First-principles data

When a Ga atom (bonded to 4 O; 3.97 Å from the defect) at an O vacancy (charge 0; the missing O was bonded to 2 In and 1 Ga; nearest metals In at 1.9 Å, In at 1.9 Å, Ga at 3.0 Å, In at 3.1 Å and Ga at 3.5 Å) in amorphous InGaZnO4 is calculated with r²SCAN (remark: not checked against measurements; a learned potential made the glass; with the core hole its sign may differ), the initial-state Ga 1s binding-energy shift (relative to its element's mean in the defect-free film) is -0.58 eV and the initial-state Ga 1s binding-energy shift (relative to the same atom without the defect) is -0.45 eV.